Simulation summary

crystal  case  method  nuclear quadrupole coupling constant (NQCC) of gallium-69 [MHz]  asymmetry parameter η  site spin magnetisation (Voronoi-cell integration) [electrons]  s-orbital spin population in the atom's PAW sphere [electrons]  local p-channel spin population (PAW-sphere projection) [electrons]  integrated d spin density inside the atomic PAW sphere [electrons]
GaN (gallium(III) nitride)  defect pair of a Fe-on-Ga substitution and a Ga vacancy (Fe_Ga–V_Ga), charge -3, spin 5/2, about C1 symmetry, nucleus: Ga with 4 N at 1.93 to 1.96 Å, 3.18 Å from the atom with the most spin  HSE  -8.04  0.60  0.008  0.002  0.004  0.003